Calculations on Hf-doped anatase TiO2 (1 Hf replacing Ti per 8 f.u.) (stress-free, space group P-42m, the ideal anatase cell's axes a ≤ b, single domain at 0 K and fixed strain) with GGA-PBEsol (remark: the same calculation in r2SCAN+rVV10 missed its lab check) yield an average static permittivity ⟨ε_s⟩ of 65.8, a static dielectric constant ε_0 in the a direction of 85.3, a static permittivity ε_b of 85.3 and an ε_c(0) of 26.6.
Calculations on a Zn atom (bonded to 5 O; 3.65 Å from the defect) at an O vacancy (charge +2; the missing O was bonded to 1 In and 2 Zn; nearest metals Zn at 2.2 Å, In at 2.6 Å, Zn at 2.9 Å, Zn at 3.2 Å and In at 3.2 Å) in a-InGaZnO (In:Ga:Zn = 3:1:2) with HSE06 on r2SCAN geometries (remark: such values missed their lab check; a learned potential made the glass; the sign means little, as η is near 1) yield a ⁶⁷Zn quadrupole coupling constant (C_Q) of -31.1 MHz.
With transition-state theory on rev-vdW-DF2//r2SCAN+rVV10, we obtain for the reaction HfCp(OMe)3 → C8H13HfO3* + H* (by C-H scission; HfCp(OMe)3 = (cyclopentadienyl)trimethoxohafnium) on bare (0001) face of cobalt (A = 0.84 nm², P = 10 Pa) (remark: this method missed its lab check on sticking probabilities; crowded by its periodic images) an activation energy for reaction out of the adsorbed state from the Arrhenius equation at 250 °C of 0.46 eV, a log10 k_fwd (k_fwd in s⁻¹, adsorbed reactant) at 250 °C of 8.6, a log10 of the reverse rate constant in s⁻¹ at 250 °C of 5.5 and a log10 of the reaction probability at 250 °C of 0.0.
With PBE0-D3(BJ)//ωB97X-D3(BJ), we obtain for the Ni(OH) + Cl⁻ channel of DEA to gaseous NiCl(OH) (remark: not checked against measurements) a 0 K thermochemical threshold energy of 0.74 eV.